Formula  Symmetry  Theory  Remark  Result
rhombohedral FeCoLa2O6  R-3  r2SCAN+U and HSE06  -  static dielectric constant ε0 27.1
SrGa4O7  Pmn21  r2SCAN meta-GGA  signs depend on the cell's orientation  r13^el 0.36 pm/V; r33^el -0.12 pm/V; r51^el 0.36 pm/V; r23^el -0.08 pm/V; r42^el -0.08 pm/V